formula	system	theory	remark	ω_max of H (harmonic) [cm^-1]	Bader charge of the hydrogen atom [e]
one H substituting for O in amorphous InGaZnO₄	H bound to Ga/Zn at 1.58/1.95 Å, q = -1, no O closer to H than the one at 2.72 Å	DFT-r2SCAN	a learned potential made the glass; this method's wavenumbers just missed their lab check	1783	-0.42